Computed values

1. GaN(0001) with θ(Cl) = 3/4 ML, 1 ML being one per top Ga, recoil ejection of Cl from the surface, kick along the outward normal to the Cl atom, which has 1 Cl-Ga bond to the surface and is outermost, 1.05 nm² cell at 0 K, one trajectory after a recoil of 4.642 eV: r2SCAN molecular dynamics rise of the Cl (at 10.46 fs) 0.51 Å, rise of the Cl (at 23.32 fs) 1.04 Å, rise of the Cl (at 38.99 fs) 1.57 Å, rise of the Cl (at 55.83 fs) 2.03 Å, rise of the Cl (at 75.48 fs) 2.50 Å
2. Si₀.₅Ge₀.₅(100)-2×1:H (one per dimer atom) after H→Cl exchange at 1.6 per nm², recoil ejection of Cl from the surface, kick along the outward normal to the Cl atom, which has 1 Cl-Si bond to the surface and is outermost, 1.22 nm² cell at 0 K, one trajectory after a recoil of 4.993 eV: r2SCAN molecular dynamics rise of the Cl (at 10.19 fs) 0.51 Å, rise of the Cl (at 22.5 fs) 1.04 Å, rise of the Cl (at 35.7 fs) 1.51 Å, rise of the Cl (at 53.3 fs) 2.00 Å, rise of the Cl (at 77.5 fs) 2.53 Å